| compound | space group | method | absolute value of the nuclear quadrupole coupling constant of palladium [MHz] | max. NQR freq. (Pd) [MHz] | V_zz at the Cu nucleus [×10²¹ V/m²] | Cu-site field-gradient asymmetry parameter | absolute value of the nuclear quadrupole coupling constant of copper [MHz] | max. NQR freq. (Cu) [MHz] |
|---|---|---|---|---|---|---|---|---|
| ScPd2Cu2 | C2/m | DFT (r2SCAN) | 92.8 | 26.7 | 1.16 | 0.68 | 6.18 | 3.32 |